Computed values

Q: What does rev-vdW-DF2//r2SCAN+rVV10 give for AlMe adsorbed on hydroxylated α-Al2O3(0001), with 15.3 bridging OH per nm² (coverage 0.73 per nm², reacted: AlCH4 (with H from the surface, on O)) (remark: not checked against measurements; other products may be lower)?
A: The reactive adsorption energy E_ads vs. gas-phase adsorbate (more negative = stronger binding) is -3.61 eV.

Q: What does rev-vdW-DF2 give for the TiF adsorbate on a Si/Ti-terminated (131) slab of C54-type TiSi2 (bulk axes a < b < c)?
A: The minimum bond length from adsorbed-species titanium to surface silicon is 2.47 Å, the shortest Ti-Ti bond length at the adsorbate/surface interface is 2.77 Å, the minimum bond length from adsorbed-species fluorine to surface titanium is 2.03 Å and the Ti-F bond length of the adsorbed species is 1.97 Å.

Task: estimate the RPBE//rev-vdW-DF2 result for Zn–F bond scission of ZnF* to Zn* + F* over Ru(0001) (remark: this method puts whole depositions too far uphill).
Answer: reaction energy for separately adsorbed reactants and products 0.46 eV

Q: What does r2SCAN+rVV10 give for the 180° domain wall on (11-20) in wurtzite Al0.833Lu0.167N (the armchair inversion boundary, one random arrangement of 240 sites) (remark: not checked against measurements; the path didn't fully converge)?
A: The average domain wall migration barrier per unit area for a one-step advance of a flat wall is 253 mJ/m².

Task: estimate the r2SCAN+rVV10 result for initially bare anatase TiO2(101), after replacing 5.2 O per nm² by 2 Br each (1.16 nm² cell) (remark: a rebuilt layer, which a real surface needn't reach; from a provisional projection).
Answer: average ICOHP of the intact Ti–O back bonds before surface modification (lifted surface Ti bonded to 1 added Br) -5.04 eV and mean ICOHP of unbroken Ti–O backbonds after surface modification (lifted surface Ti bound to 1 added Br) -5.12 eV

Task: estimate the r2SCAN ΔSCF on r2SCAN+rVV10 geometries result for a surface C atom (bonded to 5 Ti; level with the surface's top heavy atom; one of 13 alike) of bare TiC(100) (remark: its lab check passed, but had no case like this).
Answer: Fermi-referenced C 1s XPS binding energy calibrated to a single measured peak 281.37 eV, C 1s core-level shift with respect to the substrate line -0.20 eV, initial-state contribution to the substrate-referenced carbon 1s binding-energy shift -0.06 eV and final-state term of ΔE_B(C 1s) relative to the substrate peak -0.14 eV

Q: What does RPBE//rev-vdW-DF2 give for acac adlayer/NiSi(111) (Ni/Si termination) (1.16 nm² cell, acac: acetylacetonate) (remark: not checked against measurements; the surface itself rearranges; a forced packing, past saturation)?
A: The E_f/adsorbate (mean) at 5.2 per nm², gas references CH4, H2O and H2 is 7.95 eV.

Task: estimate the r2SCAN-D4//ωB97X-D3(BJ) result for dissociative ionization of gaseous TiCl(OH)2 by electron impact to give TiCl(OH) + OH⁺ + 2 e⁻ (remark: not checked against measurements).
Answer: thermodynamic threshold (T = 0 K) 18.07 eV

Q: What does ωB97M-V//ωB97X-D3(BJ) give for the gas-phase dissociative ionization e⁻ + BMe(NEtMe) → B(NEtMe)⁺ + CH3 + 2 e⁻ (remark: not checked against measurements)?
A: The thermodynamic threshold (T = 0 K) is 10.93 eV.

Q: What does PBE0-D3(BJ)/SMD//B3LYP-D4 give for Si–N bond cleavage in Si(NH2)F2-NH2 (silicon nitride cluster model) via acid hydrolysis with aqueous H3O⁺ (3 further explicit waters, etchant at 1 mol/L, associative path) (remark: this method missed its lab check; no saddle was found, so a constrained structure stands in for it; in ωB97M-V/SMD it lies below a neighboring minimum, so is no barrier from that side)?
A: The ΔG of TS1 for Si-O bond formation at 25 °C with respect to the separate reactants is 25.4 kJ mol⁻¹.

Q: What does ωB97M-V/SMD//B3LYP-D4 with no outer waters give for the aqueous conversion of [Cd(C4H4O6)(H2O)5] (capped trigonal prismatic, singlet, ligand bound by 1 alcohol OH and 1 carboxyl O, protonated at alcohol O and coordinated alcohol O) to [Cd(C4H4O6)(H2O)4] (capped octahedral, singlet, ligand bound by 2 alcohol OH and 1 carboxyl O, protonated at coordinated alcohol O ×2) (balanced by liquid water; ligand, in any protonation state: L-tartrate) (remark: not checked against measurements)?
A: The standard Gibbs energy change at 25 °C is -6.0 kJ mol⁻¹.

Q: What does HISS give for Pd on Si's site in α-quartz SiO2 (space group P3221) (net spin 1 μB at charge +1 and 2 μB at charge 0) (remark: the spin is unsure; a lower state was found; such barriers missed their lab check, and real ones can be far lower)?
A: The Marcus hole-capture barrier, q = 0 is 0.00 eV.

Task: estimate the r2SCAN ΔSCF result for a Zn atom (with a share of the trapped electrons; neighbours O at 1.89, 1.94 and 2.07 Å; nearest metal In at 2.50 Å; 3.5 Å from the defect) at interstitial H (charge -1; as a hydroxyl; nearest metals Ga at 2.5 Å, Zn at 2.6 Å, Ga at 2.6 Å, In at 2.8 Å and Ga at 3.0 Å) in amorphous InGaZnO4 (cooled at 270 K/ps) (remark: not checked against measurements; a learned potential made the glass; metals trap two of the electrons, and in HSE06 such forms are almost never as stable as charge +1; includes a lasting rearrangement of the glass; without the cell's charged background, about 0.2 eV higher per unit of positive charge).
Answer: E_B(Zn 2p) − ⟨E_B(Zn 2p, defect-free film)⟩ -0.35 eV

Task: estimate the RPBE//rev-vdW-DF2 result for the dissociation of adsorbed CHCHCH into adsorbed CHCHC and H on the Hf/N-terminated HfN(100) surface (remark: not checked against measurements; the program warned about an electronic state).
Answer: reaction energy for separately adsorbed reactants and products 0.74 eV

Task: estimate the r2SCAN result for an O atom (bonded to 1 In, 1 Ga and 2 Zn; 3.98 Å from the defect) at an O vacancy holding one H (charge +1; as H on metal; the missing O was bonded to 1 In and 2 Ga; nearest metals Ga at 1.9 Å, Ga at 1.9 Å, In at 2.7 Å, Zn at 3.4 Å and In at 3.5 Å) in amorphous In-Ga-Zn oxide (In:Ga:Zn = 1:3:2) (remark: such values missed their lab check; a learned potential made the glass).
Answer: electric quadrupole coupling constant C_Q of the O-17 nucleus -1.33 MHz and EFG asymmetry parameter η 0.57

Q: What does HSE06 on r2SCAN geometries give for cleavage on the (10-10) plane of AlN (space group P63mc) (wurtzite structure, cut between atomic planes 1.79 Å apart, with Al and N outermost on both sides) (remark: not checked against measurements)?
A: The ideal work of separation to form two surfaces relaxed with (1×1) periodicity is 4.67 J m⁻².